When Tl3TaSe4 in I-43m is calculated with r2SCAN (remark: without LO-TO splitting), the top zone-centre optical mode is 273 cm⁻¹.
We ran r2SCAN on Al1 B2 N3 in Imm2 (6 GPa) (remark: without LO-TO splitting) and found that its top zone-centre optical mode is 975 cm⁻¹.
When Ba2 H2 Se1 in P3̄m1 is calculated with PBEsol, the Debye temperature derived from elastic moduli is 228.1 K.
We ran LDA on Ga2 In2 S1 Te3 in P3m1 and found that its atomic volume is 29 Å3/atom.
We ran SevenNet-l3i5 (machine-learned potential) on Ge3 Hf3 N8 in R3̄m and found that its bulk modulus K is 184 GPa.
When Au1 Ba1 In1 in P6̄m2 is calculated with LDA, the Debye temperature derived from elastic moduli is 155.4 K.
When Ge2 Hf1 O8 Zr1 in Cm (10 GPa) is calculated with optB88-vdW, the atomic volume is 12 Å3/atom.
When Ag2 Mg1 Se4 Si1 in I4̄2m (+3% uniaxial deformation along [001]) is calculated with rev-vdW-DF2, the calculated lowest direct bandgap is 0.719 eV.